First-principles data

Task: estimate the PBEsol ΔSCF on r²SCAN+rVV10 geometries result for a C atom (bonded to H and 2 C, and to Rh of the surface; one of 4 alike) of intact adsorbed benzotriazole on clean (111) surface of rhodium (surface coverage 1.01 nm⁻²) (remark: not checked against measurements).
Answer: core-level C 1s binding-energy shift (relative to C bonded to H and 2 C in gaseous benzotriazole, 1.38 and 1.39 Å from its heavy neighbours, after adding the adsorbate-free surface's work function) -1.10 eV

Task: estimate the HSE06 ΔSCF on r²SCAN+rVV10 geometries result for a C atom (in C3H6O2; bonded to 2 H and 2 C) of reacted EtCOOH (turned into C4H9O2 (with CH3 from the slab, on Si)) on TMS-functionalized α-cristobalite SiO2(101) with 2.4 O-TMS and 2.4 OH per nm² (surface coverage 0.61 nm⁻²) (remark: not checked against measurements; one of several forms of this termination; other products may be lower).
Answer: core-level C 1s binding-energy shift (relative to C bonded to 2 H and 2 C in gaseous EtCOOH) -2.03 eV